tetragonal Sn2TiO4 [P42/mbc], tin-site platinum, 1 out of 8; DFT-HSE06 (remark: doubtful: it includes the strain energy of another functional's geometry); ΔE_sub 3.85 eV